{"formula": "YZrGa", "sg": "I4/mmm", "case": "(001) facet", "xc": "r2SCAN", "r²SCAN ΔE_ads(H) [eV]": -0.33, "r²SCAN adsorption energy of OH [eV]": -1.841, "r2SCAN adsorption energy of H relative to that of OH [eV]": 1.51}
{"formula": "YFe", "sg": "R-3m", "case": "(0001) facet", "xc": "r2SCAN", "r²SCAN ΔE_ads(H) [eV]": -0.847, "r²SCAN adsorption energy of CO [eV]": -2.18, "r2SCAN adsorption energy of H relative to that of CO [eV]": 1.33}
{"formula": "Pd5InGe", "sg": "P4/mmm", "case": "(112) facet", "xc": "r2SCAN", "r²SCAN ΔE_ads(H) [eV]": -0.58, "r²SCAN adsorption energy of CO [eV]": -1.964, "r2SCAN adsorption energy of H relative to that of CO [eV]": 1.39}
{"formula": "6H-SrIrO3", "case": "(130) facet", "xc": "r2SCAN", "r²SCAN ΔE_ads(H) [eV]": -1.46, "r²SCAN adsorption energy of CH3 [eV]": -0.24, "r2SCAN adsorption energy of H relative to that of CH3 [eV]": -1.23}
{"formula": "Co8N", "sg": "Fm-3m", "case": "(111) facet", "xc": "r2SCAN", "r²SCAN ΔE_ads(H) [eV]": -0.90, "r²SCAN ΔE_ads(S) [eV]": -2.062, "r2SCAN-calculated ΔΔE_ads(H − S) [eV]": 1.16}
{"formula": "Y3Pd2In3", "sg": "Cmcm", "case": "(010) surface, slab: large", "xc": "r2SCAN", "r²SCAN ΔE_ads(H) [eV]": -0.566, "r²SCAN adsorption energy of CO [eV]": -1.76, "r2SCAN adsorption energy of H relative to that of CO [eV]": 1.19}
{"formula": "V6MnGa", "sg": "R-3m", "case": "(11-20) facet, slab: large", "xc": "r2SCAN", "r²SCAN ΔE_ads(H) [eV]": -1.10, "r²SCAN ΔE_ads(S) [eV]": -3.38, "r2SCAN-calculated ΔΔE_ads(H − S) [eV]": 2.28}
{"formula": "Ta5GaSn2", "sg": "I4/mcm", "case": "(100) facet", "xc": "r2SCAN", "r²SCAN ΔE_ads(H) [eV]": -1.334}